{"compound": "gas-phase protolysis Sc(acac)3 + HI → Sc(acac)2I + Hacac", "system": "Hacac: acetylacetone (enol), acac: acetylacetonate", "method": "ωB97X-D3(BJ)", "length of the reacting Sc–O bond in the first reactant [Å]": 2.09, "Mayer bond order (MBO) of the reactive Sc–O bond in the first reactant": 0.92, "Hirshfeld atomic charge on scandium in reactant 1 [e]": 0.54, "d(H–I) of the reacting bond in the second reactant [Å]": 1.61, "H-I Mayer BO (reacting bond, reactant 2)": 0.99}